First-principles data

ZnEt2 adsorbed on bare MgO(100), coverage 0.71 per nm², intact
functional: r2SCAN+rVV10
shortest interfacial Zn-O bond, adsorbate Zn to substrate O: 2.12 Å
largest change in zinc-carbon bond length on adsorption: 0.053 Å

ZnEt2 adsorbed on hydroxylated α-Al2O3(0001), with 15.3 bridging OH per nm², coverage 0.73 per nm², intact
functional: r2SCAN+rVV10
shortest interfacial Zn-O bond, adsorbate Zn to substrate O: 2.16 Å
largest change in zinc-carbon bond length on adsorption: 0.065 Å